First-principles data

Co2NiRh(110) slab [P4mm, tetragonal], 5.4 Å thick layer
functional: r2SCAN
N(E) within ~0.2 eV of EF: 0.970 states/eV per atom
spin polarisation near the Fermi level: -65.38 %
max. atomic spin moment ms: 2.155 Bohr magnetons